Q: What does PBEsol give for a (11$\bar{2}$0) slab of Pt$_2$SiSr (space group P6$_2$22) (10.3-Å-thick slab)?
A: The mean density of states in a window of roughly ±0.2 eV centred on E$_F$ is 0.323 states/eV per atom.

Task: estimate the HSEsol result for the (100) surface of Ca6ZnAl (space group I4/mmm) (10.5 Å film).
Answer: mean density of states in a window of roughly ±0.2 eV centred on E$_F$ 0.560 states/eV per atom

Q: What does r²SCAN give for a (100) slab of As$_2$FeRhSr (space group I$\bar{4}$m2) (7.9-Å-thick slab)?
A: The mean density of states in a window of roughly ±0.2 eV centred on E$_F$ is 0.403 states/eV per atom, the spin polarization P close to the Fermi level is 33.12 % and the largest local magnetic moment (spin contribution) is 2.507 Bohr magnetons.

Q: What does PBEsol give for a (100) slab of Ge$_3$NiTi$_4$ (space group I4/mcm) (9.7-Å-thick slab)?
A: The mean density of states in a window of roughly ±0.2 eV centred on E$_F$ is 1.106 states/eV per atom and the largest local magnetic moment (spin contribution) is 0.000 Bohr magnetons.

Task: estimate the r²SCAN result for Ca3AuIn3Ge2 (space group P-62m).
Answer: mean density of states in a window of roughly ±0.2 eV centred on E$_F$ 0.185 states/eV per atom

Q: What does HSE06 give for the (100) surface of SrCa2Zn2 (space group I4/mmm) (9.8 Å film)?
A: The mean density of states in a window of roughly ±0.2 eV centred on E$_F$ is 0.716 states/eV per atom.

Task: estimate the HSE06 result for Rh$_2$Sn$_2$Sr (space group I4/mmm).
Answer: mean density of states in a window of roughly ±0.2 eV centred on E$_F$ 0.281 states/eV per atom

Task: estimate the LDA result for a (001) slab of Ca$_4$In$_2$O (space group I4$_1$/amd) (6.8-Å-thick slab) (remark: doubtful).
Answer: mean density of states in a window of roughly ±0.2 eV centred on E$_F$ 0.865 states/eV per atom

Task: estimate the r²SCAN result for TiCo (space group Pnma).
Answer: mean density of states in a window of roughly ±0.2 eV centred on E$_F$ 0.858 states/eV per atom

Q: What does optB88-vdW give for a (110) slab of Ru$_2$WZn (space group P4/mmm) (8.6-Å-thick slab)?
A: The mean density of states in a window of roughly ±0.2 eV centred on E$_F$ is 0.660 states/eV per atom.

Q: What does r²SCAN give for a (11$\bar{2}$0) slab of Fe$_2$LaSi (space group R3m) (3.9-Å-thick slab)?
A: The mean density of states in a window of roughly ±0.2 eV centred on E$_F$ is 0.824 states/eV per atom, the spin polarization P close to the Fermi level is -43.54 % and the largest local magnetic moment (spin contribution) is 2.622 Bohr magnetons.

Task: estimate the r²SCAN+rVV10 result for the (11-20) surface of CoNiCu3 (space group R3m) (3.7 Å film).
Answer: mean density of states in a window of roughly ±0.2 eV centred on E$_F$ 0.572 states/eV per atom, spin polarization P close to the Fermi level -45.60 % and largest local magnetic moment (spin contribution) 2.081 Bohr magnetons

Q: What does r²SCAN+D3(BJ)+SOC give for SrBiAs (space group Cmcm) (remark: doubtful)?
A: The mean density of states in a window of roughly ±0.2 eV centred on E$_F$ is 0.228 states/eV per atom.

Q: What does r²SCAN give for the (101) surface of Fe5Al4Si (space group P4/mmm) (8.3 Å film) (remark: doubtful: the run may have ended in a false, metastable or unconverged electronic or spin state)?
A: The mean density of states in a window of roughly ±0.2 eV centred on E$_F$ is 0.596 states/eV per atom and the spin polarization P close to the Fermi level is -17.23 %.

Q: What does LDA give for V2FePt6 (space group P-62m) (remark: not the ground state)?
A: The mean density of states in a window of roughly ±0.2 eV centred on E$_F$ is 0.806 states/eV per atom, the spin polarization P close to the Fermi level is -1.61 % and the largest local magnetic moment (spin contribution) is 2.841 Bohr magnetons.

Q: What does HSE06 give for the (110) surface of RuO2 (space group P42/mnm) (12.6 Å film)?
A: The mean density of states in a window of roughly ±0.2 eV centred on E$_F$ is 0.412 states/eV per atom.